CuRhSe2 [P2_1/m, No. 11] by r2SCAN => energy above the hull (EAH) 106 meV atom⁻¹, cohesive energy Ec 3.91 eV per atom, mass per unit volume 6.48 g/cc
BaEr2NiO5 [Immm, No. 71] by r2SCAN => avg. spin mag. moment per Ni (own + induced) 1.9 μ_B
CaCu5-type LaCu5 [P6/mmm] by r2SCAN => ΔEf -0.14 eV per atom; vs expt.: formation enthalpy = -75.7 kJ/mol (298 K)
CaCuAgGe2 [I-4m2, No. 119] by r2SCAN => volume-specific absorption cross-section σ_abs/V of a small sphere in H₂O (400–700 nm) 16 μm²/μm³, volume-specific absorption cross-section σ_abs/V of a small sphere in H₂O (700–1350 nm) 11 μm²/μm³
RbMnH3 [P63/mmc] by r2SCAN => in-plane (ab) hole effective mass 3.9 m0, c-axis hole mass mh,c 16 m0
Y4RuAg [F-43m, No. 216] by r2SCAN => reflectance at 450 nm 58 %, reflectance at 550 nm 58 %, reflectance at 633 nm 53 %, reflectance at 650 nm 52 %
La7Pt2Zn [P4/mbm, No. 127] by r2SCAN => 5d-projected electron count per La site in the occupied bands 2.3, occupied La 5d band centre relative to EF -1.41 eV, 4f-projected electron count per La site in the occupied bands 0.1, occupied La 4f band centre relative to EF -1.47 eV, 5d-projected electron count per Pt site in the occupied bands 8.9, occupied Pt 5d band centre relative to EF -3.57 eV
La8CoNi2 [C2/m, No. 12] by r2SCAN => volume per atom 30.9 Å^3/atom
Rb3CuF5 [P4/mbm] by HSE06 => largest magnitude of the magnetisation integrated over one Cu-centred atomic sphere 0.78 μ_B
PON (phosphoryl nitride) [P3_2, No. 145] by r2SCAN shifted to the HSE06 gap => direct-transition absorption onset at α = 1 × 10⁴ cm⁻¹ 7.42 eV, calculated absorption edge offset above Eg 0.25 eV, direct-transition absorption onset at α = 10 × 10⁴ cm⁻¹ 7.44 eV, coefficient of direct absorption for 589 nm light 0.00 per μm, theoretical maximum power conversion efficiency of a 0.5 μm thick solar cell from direct absorption 0.0 %
La3Fe2Ga9 [Immm] by r2SCAN => 5d-projected electron count per La site in the occupied bands 2.3, occupied La 5d band centre relative to EF -2.44 eV, 4f-projected electron count per La site in the occupied bands 0.2, occupied La 4f band centre relative to EF -1.67 eV, 3d-projected electron count per Fe site in the occupied bands 6.7, occupied Fe 3d band centre relative to EF -2.44 eV
Y8CN3 [R-3m, No. 166] by r2SCAN+rVV10 => magnetization M 0.00 μB per atom
Bi4V2O11 [P2_1/c, No. 14] by r2SCAN => Vzz at the V nucleus 6.03 ×10²¹ V/m², V-site field-gradient asymmetry parameter 0.63, V NQCC (absolute value) 7.58 MHz, frequency of the uppermost V NQR line 1.56 MHz
Ga3Sn5 [Cmmm, No. 65], 119Sn Mössbauer parameters by r2SCAN => ⟨δ⟩ relative to CaSnO3 or SnO2 2.83 mm/s
Cs3Ag2O4 [Cmcm, No. 63] by r2SCAN => dNN(Ag–O) 2.01 angstrom, dNN(Cs–O) 2.90 angstrom
C2H12ClNNa2O8P2 [P2_1/m, No. 11] by r2SCAN+rVV10 => mean Bader effective charge QB of Na 0.89 e, mean Bader effective charge QB of C -0.44 e, mean Bader effective charge QB of P 3.65 e, mean Bader effective charge QB of O -1.46 e, mean Bader effective charge QB of N -1.16 e, mean Bader effective charge QB of H 0.46 e